1. CeRu4P12 (Im-3): DFT (r2SCAN) magnetic moment per atom 0.00 μ_B/atom
2. C14H18CuIN4S2 (C2/c): r²SCAN + SOC energy separation of the spin-split valence bands 0.00 meV, spin-splitting coefficient α_VB 0.00 eV Å, energy separation of the spin-split conduction bands 0.00 meV, conduction-band spin-splitting constant α 0.00 eV Å